First-principles data

Calculations on AlGaN2 [P4/mmm] with r2SCAN yield a formation energy of -0.8 eV/atom.
Calculations on CaF2 [Fm-3m] with r2SCAN (remark: doubtful: it includes the strain energy of another functional's geometry) yield a formation energy of -4.3 eV/atom. Measurements on CaF2 (Fm-3m) find a formation enthalpy of -1228 kJ/mol (298 K).
With SevenNet-0+D3(BJ) (machine-learned potential), we obtain for BaInAs [P3m1] a formation energy of -0.7 eV/atom.
With PET-OMat-S (machine-learned potential), we obtain for In7AlP8 [P-42m] a formation energy of -0.3 eV/atom.
Calculations on Ru2PtNiSi4 [Pm] with SevenNet-0 (machine-learned potential) yield a formation energy of -0.6 eV/atom.
Calculations on CrNbC [P2/m] with LDA yield a formation energy of -0.3 eV/atom.
With PBE, we obtain for Ba2ZnBi2 [Ibam] a formation energy of -0.8 eV/atom.
Calculations on CoAgAl6 [P-6m2] with PET-OMat-S (machine-learned potential) yield a formation energy of -0.1 eV/atom.